First-principles data

At the ωB97M-V/SMD//B3LYP-D4 level, the aqueous cleavage of the Si-Ge bond of Si(OH)-Ge at a corner of a ten-atom cage cut from silicon and capped with H, as on a (111) face, with Si elsewhere (a cluster model of SiGe) by HF (3 further explicit waters, etchant at 1 mol/L, associative path) (remark: this method missed its lab check; no saddle was found, so a constrained structure stands in for it) shows an electronic energy of TS2 (Si-Ge bond cleavage) relative to the separated reactants of 13.6 kJ mol⁻¹.